DFT results

r2SCAN meta-GGA predicts that tetragonal Ta₂FeRh (P4/mmm) has an absorption of a small sphere in water (400 to 700 nm) of 13 μm²/μm³ and an absorption of a small sphere in water (700 to 1350 nm) of 4.5 μm²/μm³. r2SCAN meta-GGA predicts that tetragonal ZrPdGa₂ (P4/mmm) has an absorption of a small sphere in water (400 to 700 nm) of 15 μm²/μm³ and an absorption of a small sphere in water (700 to 1350 nm) of 6.4 μm²/μm³. r2SCAN meta-GGA predicts that Ca2RuPtN (P4/mmm) has an absorption of a small sphere in water (400 to 700 nm) of 37 μm²/μm³ and an absorption of a small sphere in water (700 to 1350 nm) of 3.9 μm²/μm³. r2SCAN meta-GGA gives orthorhombic Y₂Rh₂Zn (Immm) an absorption of a small sphere in water (400 to 700 nm) of 15 μm²/μm³ and an absorption of a small sphere in water (700 to 1350 nm) of 6.4 μm²/μm³. r2SCAN meta-GGA gives orthorhombic LaAuZn₃ (Cmcm) an absorption of a small sphere in water (400 to 700 nm) of 24 μm²/μm³ and an absorption of a small sphere in water (700 to 1350 nm) of 4.6 μm²/μm³. r2SCAN+rVV10 gives cubic terbium monotelluride (TbTe) (Fm3̄m) an absorption of a small sphere in water (400 to 700 nm) of 31 μm²/μm³ and an absorption of a small sphere in water (700 to 1350 nm) of 14 μm²/μm³. r2SCAN meta-GGA predicts that monoclinic Au₇Al₅ (C2/m) has an absorption of a small sphere in water (400 to 700 nm) of 12 μm²/μm³ and an absorption of a small sphere in water (700 to 1350 nm) of 3.3 μm²/μm³. r2SCAN meta-GGA gives hexagonal RhAl₆Si₂ (P6̄2m) an absorption of a small sphere in water (400 to 700 nm) of 6.6 μm²/μm³ and an absorption of a small sphere in water (700 to 1350 nm) of 3.2 μm²/μm³.